* Pd3NiSi4 in Pm, neutral palladium vacancy (site 3 of 3), vs. pure elements, 32 atoms/cell: DFT-PBEsol formation energy 2.09 eV
* Ta2Nb6AsP7 in Pm, neutral Nb vacancy (site 6 of 6), 32-atom cell, from the pure elements: hybrid DFT (HSE06) (remark: doubtful: it includes the strain energy of another functional's geometry) formation energy 5.01 eV
* Hf2S3Se, neutral selenium vacancy (site 2 of 2) in a sheet, vs. pure elements, 36 atoms/cell: DFT (r2SCAN) (remark: doubtful) formation energy 3.61 eV
* Zn3Al2Zr3N8 in Cm, neutral Zn interstitial, 32-atom cell, from the pure elements: PET-OMat-S (machine-learned potential) formation energy 2.79 eV
* HfNbTi2O8 in C222, neutral oxygen interstitial, vs. pure elements, 36 atoms/cell: DFT (r2SCAN) formation energy -2.35 eV
* Ag9In2Bi in P4/mmm, neutral In interstitial, 24-atom cell, from the pure elements: DFT (r2SCAN) (remark: doubtful: the cell, or its vacuum, may be too small for this result) formation energy 1.87 eV
* HfZrVS6 in R3, neutral vanadium vacancy, vs. pure elements, 36 atoms/cell: r2SCAN+D3(BJ) formation energy 6.24 eV
* Ba2IrPtGe in P4/nmm, neutral Pt vacancy, 30-atom cell, from the pure elements: PET-OMAD-S (machine-learned potential) formation energy 0.85 eV
* ScTi2Co3 in P4/mmm, neutral Co-on-Ti antisite, 24-atom cell, from the pure elements: DFT-PBEsol formation energy 1.48 eV
* Cd2HgZn2Te5 in Cm, neutral zinc vacancy (site 1 of 2), vs. pure elements, 30 atoms/cell: DFT (r2SCAN) formation energy 2.41 eV
* NaSr2LaS4 in P2/m, neutral sodium on the lanthanum site, vs. pure elements, 32 atoms/cell: PBEsol+D3(BJ) (remark: doubtful: it includes the strain energy of another functional's geometry) formation energy 6.02 eV
* In5N2As2Sb in Cm, neutral nitrogen vacancy (site 1 of 2), vs. pure elements, 30 atoms/cell: DFT (LDA) (remark: doubtful: it includes the strain energy of another functional's geometry) formation energy 1.03 eV
* BaYAgS2Se in Cmcm, neutral barium interstitial, vs. pure elements, 36 atoms/cell: rVV10 (remark: doubtful: it includes the strain energy of another functional's geometry) formation energy 1.92 eV
* FeAl2B2 in P4/mbm, neutral aluminum vacancy, vs. pure elements, 40 atoms/cell: DFT-PBEsol formation energy 2.84 eV
* Ga4N3P in Pmn21, neutral Li interstitial, 32-atom cell, from the pure elements: PET-OMat-S (machine-learned potential) formation energy 0.37 eV
* La2AuGa7 in P-4m2, neutral La interstitial, 30-atom cell, from the pure elements: DFT-PBEsol (remark: doubtful: the cell, or its vacuum, may be too small for this result) formation energy 3.19 eV